Calculated properties

ScF3 (Pm-3m), Al on Sc's site, in the growth that favours it most by r2SCAN with HSE06 band edges → ΔH_f (E_F = E_VBM + E_g/2) 0.32 eV
In6MoO12(11-20) surface (R-3), terminated by In over O, O, In and O, from the bulk band edges by r²SCAN → ionization potential 6.08 eV
Cd0.75Ge0.25Se (P63mc), random-alloy phase by HSE (remark: The cell didn't keep the structure that is given, since its atoms moved up to 1.9 Å from their sites and it was strained by 5%, so its values are those of a distorted form) → calculated band gap 1.50 eV
α-Li2O, Zn atom occupying a Li lattice site by r2SCAN with HSE06 band edges → trap level E_t − E_v (0/+1) 5.57 eV, trap depth E_c − E_t (0/+1) 1.09 eV, trap level E_t − E_v (-1/0) 5.92 eV, trap depth E_c − E_t (-1/0) 0.73 eV
GaN, defect pair of a Ca atom occupying a Ga lattice site and F in an interstitial position by HSE (remark: Ca_Ga–F_i can rearrange into a lower defect; F_i can rearrange into a lower defect) → pairing energy (E_F = E_v + E_g/2, energy cost of separating the pair) 0.26 eV, pairing energy (n-type limit, E_F = E_c, energy cost of separating the pair) 0.26 eV
GeSeTe (25% Te) (Pnma), random-alloy phase by r2SCAN+rVV10 → energy of mixing 13.2 meV atom⁻¹, mixing enthalpy interaction parameter 0.141 eV per shared site, D_calc 5.45 g/cm^3, relative excess volume V^E/V_Vegard 2.2 %
FMnO4P(10-1) surface (P-1), terminated by O over PO, from the bulk band edges by r2SCAN+U → EA 7.60 eV
γ-NOTa, C atom occupying an O lattice site, site 4i at 0.36 0 0.79, in the growth that favours it most by r2SCAN with HSE06 band edges (remark: further charges may be stable) → formation energy in the -2 charge state with the Fermi level at the valence band maximum 7.94 eV